Calculated properties

decomposition of surface-bound CH3COH to surface-bound CH3CO and hydrogen adatom on Pt(111) by harmonic transition-state theory on RPBE//rev-vdW-DF2 -> log10 of the forward rate constant in s⁻¹ at 200 °C 11.7, log10 of the forward rate constant in s⁻¹ at 300 °C 11.9, log10 of the forward rate constant in s⁻¹ at 400 °C 12.1, base-10 logarithm of the per-site reverse rate constant in s⁻¹ at 300 °C and unit coverages 10.7
elementary step CH3OH* ⟶ CH2OH* + H* on a Ru(0001) surface precovered with 2,3-dimethylbutadiene at 1.3 nm⁻², 1.59 nm² cell, dmbd: 2,3-dimethylbutadiene by harmonic transition-state theory on RPBE//rev-vdW-DF2 -> log10 of the forward rate constant in s⁻¹ at 200 °C 3.5, log10 of the forward rate constant in s⁻¹ at 300 °C 5.0, log10 of the forward rate constant in s⁻¹ at 400 °C 6.1, base-10 logarithm of the per-site reverse rate constant in s⁻¹ at 300 °C and unit coverages 5.6
Si3H8* dissociation into SiH3SiH2SiH2* and H* on the Si-terminated (112) surface of tetragonal MoSi2 with 5.6 preadsorbed I atoms per nm², simulation cell of 1.24 nm² in the surface plane by harmonic transition-state theory on rev-vdW-DF2 (remark: this method missed its lab check on clean surfaces' barriers; the surface itself rearranges; the barrier may be far too high, as the path may not begin at the reactant's lowest pose; the layer rearranges into a higher form than its reference, and a lower one may exist; the search may have missed a lower arrangement of the layer) -> log10 of the forward rate constant in s⁻¹ at 200 °C 0.4, log10 of the forward rate constant in s⁻¹ at 300 °C 2.5, log10 of the forward rate constant in s⁻¹ at 400 °C 3.9
cyclo[C(CH2CH3)(O)CHCCHCH]* + O* → cyclo[C(CH2CH3)(O)CHCCCH]* + OH* on Ir(100) by harmonic transition-state theory on RPBE//rev-vdW-DF2 -> base-10 logarithm of the per-site forward rate constant in s⁻¹ at 200 °C and unit coverages 0.8, base-10 logarithm of the per-site forward rate constant in s⁻¹ at 300 °C and unit coverages 2.9, base-10 logarithm of the per-site forward rate constant in s⁻¹ at 400 °C and unit coverages 4.5, base-10 logarithm of the per-site reverse rate constant in s⁻¹ at 300 °C and unit coverages 1.9
MoBr4* dissociation to MoBr3* + Br* on C2H5/Mo(110) with 3.6 C2H5 species/nm², simulation cell of 1.12 nm² in the surface plane by harmonic transition-state theory on RPBE//rev-vdW-DF2 (remark: an adsorbed state may be short-lived; the saddle has no imaginary mode on a rigid slab; an earlier saddle may be higher; may be too fast, as any rise to the separated fragments isn't counted; further bonds break past the saddle) -> log10 of the forward rate constant in s⁻¹ at 200 °C 11.1, log10 of the forward rate constant in s⁻¹ at 300 °C 11.4, log10 of the forward rate constant in s⁻¹ at 400 °C 11.6
Al(CH3)3* → Al(CH3)2* + CH3* on Al-terminated NiAl(100) by harmonic transition-state theory on optB88-vdW//rev-vdW-DF2 (remark: the same calculation in rev-vdW-DF2 missed its lab check on barriers; it probably has a faster way to split; an earlier saddle may be higher) -> log10 of the forward rate constant in s⁻¹ at 200 °C 12.7, log10 of the forward rate constant in s⁻¹ at 300 °C 12.6, log10 of the forward rate constant in s⁻¹ at 400 °C 12.6, base-10 logarithm of the per-site reverse rate constant in s⁻¹ at 300 °C and unit coverages 4.3, base-10 logarithm of the reactive sticking coefficient at 300 °C 0.0
the reaction Rh(acac)(CO)2* → Rh(CO)2* + acac* on Rh(111) precovered with 7.6 CO per nm², 1.57 nm² cell, acac: acetylacetonate by harmonic transition-state theory on r²SCAN+rVV10//rev-vdW-DF2 (remark: the same calculation in rev-vdW-DF2 missed its lab check on clean surfaces' barriers; the barrier may be far too high, as the path may not begin at the reactant's lowest pose; the barrier may be far too high, as the top wasn't joined to the reactant; no saddle, as the path falls straight to the products; the slab's lower magnetic state isn't used; may be too fast, as any rise to the separated fragments isn't counted) -> log10 of the forward rate constant in s⁻¹ at 200 °C -0.2, log10 of the forward rate constant in s⁻¹ at 300 °C 1.9, log10 of the forward rate constant in s⁻¹ at 400 °C 3.3, log10 of the probability of reaction per impinging gas molecule at 300 °C, provided the layer does not block it 0.0
reaction Hf(CH3)2Cp2* → Hf(CH2)(CH3)Cp2* + H* on Si-terminated HfSi(210) (axes b < c < a) by harmonic transition-state theory on rev-vdW-DF2 (remark: this method missed its lab check on barriers) -> log10 of the forward rate constant in s⁻¹ at 200 °C 4.0, log10 of the forward rate constant in s⁻¹ at 300 °C 5.5, log10 of the forward rate constant in s⁻¹ at 400 °C 6.6, base-10 logarithm of the per-site reverse rate constant in s⁻¹ at 300 °C and unit coverages 2.6, base-10 logarithm of the reactive sticking coefficient at 300 °C -1.8
surface reaction SiH3CH3* → CH3* + SiH3* over Si-terminated C54-phase TiSi2(111) pre-covered by 5.9 I atoms per square nanometre, simulation cell of 1.36 nm² in the surface plane by harmonic transition-state theory on optB88-vdW//rev-vdW-DF2 (remark: the same calculation in rev-vdW-DF2 missed its lab check on clean surfaces' barriers; the layer has a lower arrangement that the search missed; DFT didn't follow the whole path) -> log10 of the forward rate constant in s⁻¹ at 200 °C -8.9, log10 of the forward rate constant in s⁻¹ at 300 °C -5.7, log10 of the forward rate constant in s⁻¹ at 400 °C -3.4, log10 of the probability of reaction per impinging gas molecule at 300 °C, provided the layer does not block it -16.9
Al(C2H5)2Cl(ads) → Al(C2H5)2(ads) + Cl(ads) on Al/Cu-terminated η2-CuAl(001) in the b < c < a axis setting by harmonic transition-state theory on RPBE//rev-vdW-DF2 -> log10 of the forward rate constant in s⁻¹ at 200 °C 7.2, log10 of the forward rate constant in s⁻¹ at 300 °C 8.2, log10 of the forward rate constant in s⁻¹ at 400 °C 8.9, base-10 logarithm of the per-site reverse rate constant in s⁻¹ at 300 °C and unit coverages 8.9, base-10 logarithm of the reactive sticking coefficient at 300 °C -4.0
Al(CH3)ClI* → Al(CH3)I* + Cl*, Al/Cu-terminated θ-CuAl2(101) by harmonic transition-state theory on optB88-vdW//rev-vdW-DF2 (remark: the same calculation in rev-vdW-DF2 missed its lab check on barriers) -> log10 of the forward rate constant in s⁻¹ at 200 °C 12.2, log10 of the forward rate constant in s⁻¹ at 300 °C 12.3, log10 of the forward rate constant in s⁻¹ at 400 °C 12.4, base-10 logarithm of the per-site reverse rate constant in s⁻¹ at 300 °C and unit coverages 12.5, base-10 logarithm of the reactive sticking coefficient at 300 °C 0.0
the reaction SiH3N(CH3)2* → SiH2N(CH3)2* + H* on Si-terminated CoSi2(111) precovered with 9.0 Cl per nm², 1.12 nm² cell by harmonic transition-state theory on rev-vdW-DF2 (remark: this method missed its lab check on clean surfaces' barriers; the surface itself rearranges; the layer rearranges into a higher form than its reference, and a lower one may exist; may include a further rebuilding of the surface; may be too fast, as any rise to the separated fragments isn't counted) -> log10 of the forward rate constant in s⁻¹ at 200 °C -1.1, log10 of the forward rate constant in s⁻¹ at 300 °C 1.1, log10 of the forward rate constant in s⁻¹ at 400 °C 2.6, log10 of the probability of reaction per impinging gas molecule at 300 °C, provided the layer does not block it -11.7